The (110) surface of ScZr3Cu4 (P4/mmm) (11.3 Å film) was studied in HSE, where its theoretical E_g equals 0.0 eV.
a Sc3SbSe2(010) slab (No. 15) (5.9 Å thin film) was studied in r²SCAN+SOC, where its E_vac − E_F equals 3.8 eV.
a Mn2Fe3Pd3Ni2(110) slab (No. 99) (7.6 Å thin film) was studied in HSE (remark: not the ground state; doubtful: it includes the strain energy of another functional's geometry), where its surface formation energy equals 1.5 J m-2.
a Sc2InSe(11-20) slab (No. 166) (5.4 Å thin film) was studied in LDA (remark: doubtful: it includes the strain energy of another functional's geometry), where its surface formation energy equals 1.2 J m-2.